First-principles data

- O dopant at a symmetric tilt grain boundary in bcc W (Σ17, boundary plane (530), rotation axis [001]), interstitial, 3.42 solute atoms per nm²: r2SCAN + Landauer transport (remark: this method missed its lab check on pure metals' clean boundaries; the solute changed the boundary's structure; the functionals differ widely on the added resistance; may not be converged) solute-induced increase in specific grain boundary resistance -0.21 fΩ m², specific resistance 1.33 fΩ m², average reflection probability R 52.8 %, G/A (Landauer) 0.3965 ×10¹⁵ S/m²